HSE06 predicts that Zr2VCu3 [R-3m] has a DOS within ~0.4 eV of EF of 0.657 states/eV per atom, a spin polarization near the Fermi level of -25.37 %, a Voigt–Reuss–Hill shear modulus of 31.20 GPa, a modulus of elasticity (Hill average) of 85.16 GPa, a C11 of 140.3 GPa and a C12 of 104.0 GPa.